With HSE06, we obtain for rhombohedral LuGa(BO3)2 (R-3, rhombohedral) a calculated electronic band gap of 6.93 eV.
With r2SCAN+rVV10, we obtain for orthorhombic Ca2SnO4 (calcium orthostannate) (Pbam, orthorhombic) a calculated electronic band gap of 3.51 eV. Experimentally, Ca2SnO4 (Pbam) has a band gap of 5.05 eV.
Calculations on monoclinic Cu2ZnIn2S5 (Cm, monoclinic) with HSE06 yield a calculated electronic band gap of 1.17 eV.
Calculations on monoclinic ScGaO3 (C2/m, monoclinic) with HSE06 yield a calculated electronic band gap of 5.31 eV.
Calculations on cubic Hf3SiO8 (P-43m, cubic) with HSE06 yield a calculated electronic band gap of 6.06 eV.
Calculations on Na15AgPt8H16F64 (C2) with HSE06 yield a calculated electronic band gap of 3.82 eV.
Calculations on rhombohedral ordered Sn0.8Ge0.2Te0.8Se0.2 (R3m, rhombohedral) with HSE06+D3 yield a calculated electronic band gap of 0.27 eV.
Calculations on monoclinic HgCN5H2 (P2_1/c, monoclinic) with HSE06 yield a calculated electronic band gap of 4.46 eV.